Computed values

Crystal  Symmetry  Functional  Overall single-axis fraction of the CBM spin texture (r2SCAN) [%]  Valley splitting Δ_v of the valence band edge at the r²SCAN level [meV]
LuAgSe2  R3m, #160  r2SCAN with spin-orbit coupling  48  0.000
SrBiO2I  I4mm, #107  r2SCAN with spin-orbit coupling  50  0.000